Computed values

formula & case & method & remark & O 1s BE shift (initial state only) vs. mean O BE of the defect-free film [eV] & initial-state oxygen 1s core-electron binding energy minus that of the same atom without the defect [eV] \\
\hline
amorphous In-Ga oxide (In:Ga = 1:1) & O atom (bonded to 1 In and 2 Ga; 2.96 Å from the defect) at interstitial H (charge -1; as a hydroxyl; nearest metals Ga at 2.4 Å, In at 2.7 Å, In at 2.8 Å, Ga at 3.0 Å and Ga at 3.1 Å) & r2SCAN & not checked against measurements; a learned potential made the glass; it may ionize in a larger cell; metals trap two of the electrons, and in HSE06 such forms are almost never as stable as charge +1; without the cell's charged background, about 0.2 eV higher per unit of positive charge; with the core hole its sign may differ & 0.15 & 0.18 \\
amorphous Ga2O3 & O atom (bonded to 3 Ga; 2.68 Å from the defect) at interstitial H (charge -1; as H on metal; nearest metals Ga at 1.7 Å, Ga at 1.9 Å, Ga at 2.8 Å, Ga at 3.2 Å and Ga at 3.3 Å) & r2SCAN & not checked against measurements; a learned potential made the glass; usually not the lowest form at this charge; without the cell's charged background, about 0.2 eV higher per unit of positive charge; with the core hole its sign may differ & -0.18 & -0.38 \\
amorphous In-Ga oxide (In:Ga = 2:1) & O atom (bonded to 2 In and 1 Ga; 3.12 Å from the defect) at interstitial H (charge -1; as H on metal; nearest metals In at 1.9 Å, In at 2.3 Å, Ga at 3.0 Å, Ga at 3.1 Å and In at 3.2 Å) & r2SCAN & not checked against measurements; a learned potential made the glass; usually not the lowest form at this charge; without the cell's charged background, about 0.2 eV higher per unit of positive charge; with the core hole its sign may differ & -0.47 & -0.05 \\
amorphous indium gallium zinc oxide with an atomic ratio of In:Ga:Zn = 1:1:2 & O atom (bonded to 1 In, 1 Ga and 2 Zn; to 1 In and 3 Zn without the defect; 2.39 Å from the defect) at an O vacancy (charge 0; the missing O was bonded to 2 In and 1 Ga; nearest metals Ga at 1.5 Å, In at 1.7 Å, In at 2.2 Å, Ga at 3.3 Å and Ga at 3.5 Å) & r2SCAN & not checked against measurements; a learned potential made the glass; with the core hole its sign may differ & 0.15 & -0.05 \\
amorphous indium gallium zinc oxide with an atomic ratio of In:Ga:Zn = 3:1:1 & O atom (bonded to 3 In and 1 Zn; to 2 In and 1 Zn without the defect; 1.91 Å from the defect) at an O vacancy with one H 3.6 Å away (charge -1; as H on metal; the missing O was bonded to 2 In and 1 Zn; the metals nearest to the vacant site are In at 1.6 Å, In at 2.1 Å, In at 2.2 Å, Zn at 2.6 Å and Zn at 3.1 Å) & r2SCAN & not checked against measurements; a learned potential made the glass; it may ionize in a larger cell; metals trap two of the electrons, and in HSE06 such forms are almost never as stable as charge +1; without the cell's charged background, about 0.2 eV higher per unit of positive charge; with the core hole its sign may differ & -0.27 & 0.07 \\
amorphous indium gallium zinc oxide with an atomic ratio of In:Ga:Zn = 1:4:1 & O atom (bonded to 2 Ga; 2.85 Å from the defect) at an O vacancy holding one H (charge -1; as H on metal; the missing O was bonded to 3 Ga; nearest metals Ga at 1.7 Å, Ga at 1.7 Å, Ga at 1.7 Å, Ga at 3.5 Å and Ga at 3.7 Å) & r2SCAN & not checked against measurements; a learned potential made the glass; metals trap two of the electrons, and in HSE06 such forms are almost never as stable as charge +1; without the cell's charged background, about 0.2 eV higher per unit of positive charge; with the core hole its sign may differ & -0.81 & -0.69 \\
amorphous indium gallium zinc oxide with an atomic ratio of In:Ga:Zn = 3:1:2 & O atom (bonded to 4 In; 3.25 Å from the defect) at interstitial H (charge -1; as H on metal; nearest metals Zn at 1.7 Å, In at 1.8 Å, In at 2.8 Å, In at 2.8 Å and Ga at 3.4 Å) & r2SCAN & not checked against measurements; a learned potential made the glass; usually not the lowest form at this charge; without the cell's charged background, about 0.2 eV higher per unit of positive charge; with the core hole its sign may differ & 0.28 & 0.15 \\
melt-quenched amorphous InGaZnO₄ (quench rate 3 K/ps) & O atom (bonded to 1 In, 1 Ga and 2 Zn; 3.35 Å from the defect) at interstitial H (charge +1; as a hydroxyl; nearest metals Ga at 2.3 Å, Ga at 2.6 Å, In at 2.8 Å, Zn at 2.9 Å and In at 3.0 Å) & r2SCAN & not checked against measurements; a learned potential made the glass; includes a lasting rearrangement of the glass; without the cell's charged background, about 0.2 eV higher per unit of positive charge; with the core hole its sign may differ & 0.19 & -0.26 \\
amorphous InZnO_x (In/Zn = 5/1) & O atom (bonded to 2 In and 1 Zn; 2.72 Å from the defect) at interstitial H (charge -1; as a hydroxyl; nearest metals Zn at 2.5 Å, In at 2.6 Å, In at 2.9 Å, In at 2.9 Å and In at 3.0 Å) & r2SCAN & not checked against measurements; a learned potential made the glass; it may ionize in a larger cell; metals trap two of the electrons, and in HSE06 such forms are almost never as stable as charge +1; without the cell's charged background, about 0.2 eV higher per unit of positive charge; with the core hole its sign may differ & -0.70 & -0.01 \\
amorphous GaZnO_x (Ga/Zn = 1/2) & O atom (bonded to 4 Zn; to 3 Zn without the defect; 3.28 Å from the defect) at interstitial H (charge +1; as a hydroxyl; nearest metals Ga at 2.5 Å, Zn at 2.5 Å, Zn at 2.8 Å, Ga at 3.0 Å and Zn at 3.3 Å) & r2SCAN & not checked against measurements; a learned potential made the glass; includes a lasting rearrangement of the glass; without the cell's charged background, about 0.2 eV higher per unit of positive charge; with the core hole its sign may differ & -0.35 & 0.34 \\
amorphous InGaO_x (In/Ga = 1/2) & O atom (bonded to 1 In and 2 Ga; 3.81 Å from the defect) at interstitial H (charge -1; as H on metal; nearest metals In at 1.8 Å, Ga at 2.3 Å, Ga at 2.5 Å, In at 3.0 Å and In at 3.1 Å) & r2SCAN & not checked against measurements; a learned potential made the glass; usually not the lowest form at this charge; without the cell's charged background, about 0.2 eV higher per unit of positive charge; with the core hole its sign may differ & -0.50 & -0.04 \\
amorphous Ga-Zn oxide (Ga:Zn = 1:5) & O atom (bonded to 1 Ga and 3 Zn; 3.43 Å from the defect) at interstitial H (charge -1; as a hydroxyl; nearest metals Zn at 2.4 Å, Ga at 2.4 Å, Zn at 2.5 Å, Zn at 2.7 Å and Zn at 2.7 Å) & r2SCAN & not checked against measurements; a learned potential made the glass; metals trap two of the electrons, and in HSE06 such forms are almost never as stable as charge +1; includes a lasting rearrangement of the glass; without the cell's charged background, about 0.2 eV higher per unit of positive charge; with the core hole its sign may differ & 0.64 & 0.00 \\
amorphous Ga-Zn oxide (Ga:Zn = 2:1) & O atom (bonded to 2 Ga and 1 Zn; 3.64 Å from the defect) at interstitial H (charge +1; as a hydroxyl; nearest metals Ga at 2.5 Å, Zn at 2.6 Å, Ga at 3.2 Å, Zn at 3.3 Å and Ga at 3.3 Å) & r2SCAN & not checked against measurements; a learned potential made the glass; includes a lasting rearrangement of the glass; without the cell's charged background, about 0.2 eV higher per unit of positive charge; with the core hole its sign may differ & 0.06 & 0.18 \\
amorphous GaZnO_x (Ga/Zn = 5/1) & O atom (bonded to 3 Ga; 2.66 Å from the defect) at an O vacancy with one H 2.9 Å away (charge -1; as H on metal; the missing O was bonded to 3 Ga; the metals nearest to the vacant site are Ga at 1.6 Å, Ga at 1.6 Å, Ga at 2.1 Å, Ga at 3.4 Å and Ga at 3.4 Å) & r2SCAN & not checked against measurements; a learned potential made the glass; metals trap two of the electrons; without the cell's charged background, about 0.2 eV higher per unit of positive charge; with the core hole its sign may differ & -0.27 & -0.01 \\
amorphous indium gallium zinc oxide with an atomic ratio of In:Ga:Zn = 1:1:4 & O atom (bonded to 1 In and 3 Zn; 3.52 Å from the defect) at an O vacancy holding two H (charge +2; as one H on metal and a hydroxyl; the missing O was bonded to 2 In and 2 Zn; nearest metals In at 1.9 Å, Zn at 2.1 Å, Zn at 2.2 Å, Ga at 3.1 Å and In at 3.2 Å) & r2SCAN & not checked against measurements; a learned potential made the glass; without the cell's charged background, about 0.2 eV higher per unit of positive charge; with the core hole its sign may differ & -0.03 & 0.29 \\
amorphous indium gallium zinc oxide with an atomic ratio of In:Ga:Zn = 2:3:1 & O atom (bonded to 3 In and 1 Zn; 3.21 Å from the defect) at an O vacancy with one H 4.2 Å away (charge -1; as H on metal; the missing O was bonded to 2 In and 2 Ga; the metals nearest to the vacant site are In at 1.6 Å, Zn at 1.8 Å, Ga at 1.9 Å, Ga at 3.1 Å and Ga at 3.6 Å) & r2SCAN & not checked against measurements; a learned potential made the glass; it may ionize in a larger cell; metals trap two of the electrons, and in HSE06 such forms are almost never as stable as charge +1; without the cell's charged background, about 0.2 eV higher per unit of positive charge; with the core hole its sign may differ & -0.54 & -0.19 \\
amorphous In-Ga-Zn oxide (In:Ga:Zn = 5:1:6) & O atom (bonded to 1 In and 3 Zn; 3.69 Å from the defect) at an O vacancy (charge +2; the missing O was bonded to 2 In and 1 Ga; nearest metals Ga at 1.8 Å, In at 2.4 Å, In at 2.6 Å, Zn at 3.2 Å and In at 3.5 Å) & r2SCAN & not checked against measurements; a learned potential made the glass; without the cell's charged background, about 0.2 eV higher per unit of positive charge; with the core hole its sign may differ & 0.27 & -0.02 \\
amorphous InZnO_x (In/Zn = 1/1) & O atom (bonded to 2 In and 2 Zn; 3.80 Å from the defect) at interstitial H (charge -1; as H on metal; nearest metals In at 1.9 Å, Zn at 2.0 Å, In at 2.2 Å, In at 3.0 Å and In at 3.4 Å) & r2SCAN & not checked against measurements; a learned potential made the glass; usually not the lowest form at this charge; includes a lasting rearrangement of the glass; without the cell's charged background, about 0.2 eV higher per unit of positive charge; with the core hole its sign may differ & 0.24 & -0.19 \\
amorphous In-Ga-Zn oxide (In:Ga:Zn = 1:3:6) & O atom (bonded to 2 Ga and 1 Zn; 2.94 Å from the defect) at an O vacancy (charge +2; the missing O was bonded to 1 Ga and 3 Zn; nearest metals Zn at 2.0 Å, Zn at 2.1 Å, Zn at 2.1 Å, Ga at 2.5 Å and Zn at 3.2 Å) & r2SCAN & not checked against measurements; a learned potential made the glass; without the cell's charged background, about 0.2 eV higher per unit of positive charge; with the core hole its sign may differ & 0.47 & 0.17 \\
amorphous indium gallium zinc oxide with an atomic ratio of In:Ga:Zn = 1:2:1 & O atom (bonded to 3 In; to 3 In and 1 Zn without the defect; 3.47 Å from the defect) at an O vacancy holding two H (charge +2; as one H on metal and a hydroxyl; the missing O was bonded to 2 Ga and 1 Zn; nearest metals Ga at 1.7 Å, Zn at 2.1 Å, Ga at 2.9 Å, Ga at 3.1 Å and Zn at 3.3 Å) & r2SCAN & not checked against measurements; a learned potential made the glass; includes a lasting rearrangement of the glass; without the cell's charged background, about 0.2 eV higher per unit of positive charge; with the core hole its sign may differ & -0.32 & -0.61 \\
amorphous indium gallium zinc oxide with an atomic ratio of In:Ga:Zn = 3:2:1 & O atom (bonded to 3 In and 1 Zn; 3.18 Å from the defect) at an O vacancy holding two H (charge 0; as two H on metals; the missing O was bonded to 1 In, 1 Ga and 1 Zn; nearest metals Ga at 1.8 Å, Zn at 1.9 Å, In at 2.2 Å, Ga at 3.2 Å and Ga at 3.5 Å) & r2SCAN & not checked against measurements; a learned potential made the glass; with the core hole its sign may differ & 0.31 & -0.08 \\
amorphous InZnO_x (In/Zn = 1/5) & O atom (bonded to 4 Zn; 2.66 Å from the defect) at an O vacancy (charge +2; the missing O was bonded to 4 Zn; nearest metals Zn at 1.9 Å, Zn at 2.0 Å, Zn at 2.1 Å, Zn at 2.9 Å and Zn at 3.3 Å) & r2SCAN & not checked against measurements; a learned potential made the glass; without the cell's charged background, about 0.2 eV higher per unit of positive charge; with the core hole its sign may differ & 0.35 & 0.38 \\
amorphous indium gallium zinc oxide with an atomic ratio of In:Ga:Zn = 1:3:2 & O atom (bonded to 1 In, 1 Ga and 1 Zn; to 2 In and 1 Ga without the defect; 3.60 Å from the defect) at an O vacancy (charge 0; the missing O was bonded to 2 In, 1 Ga and 1 Zn; nearest metals In at 1.8 Å, Zn at 1.9 Å, In at 2.3 Å, Zn at 3.2 Å and Ga at 3.2 Å) & r2SCAN & not checked against measurements; a learned potential made the glass; includes a lasting rearrangement of the glass; with the core hole its sign may differ & -0.12 & -0.13 \\
amorphous InZnO_x (In/Zn = 1/3) & O atom (neighbours Zn at 1.89 Å (which has 4 O), Zn at 1.94 Å (3 O), In at 2.08 Å (5 O); 2.73 Å from the defect) at an O vacancy with one H 3.0 Å away (charge -1; as H on metal; the missing O was bonded to 1 In and 3 Zn; the metals nearest to the vacant site are Zn at 1.4 Å, Zn at 1.5 Å, In at 2.1 Å, Zn at 2.5 Å and Zn at 3.2 Å) & r2SCAN & not checked against measurements; a learned potential made the glass; it may ionize in a larger cell; metals trap two of the electrons, and in HSE06 such forms are almost never as stable as charge +1; without the cell's charged background, about 0.2 eV higher per unit of positive charge; with the core hole its sign may differ & -0.85 & -1.14 \\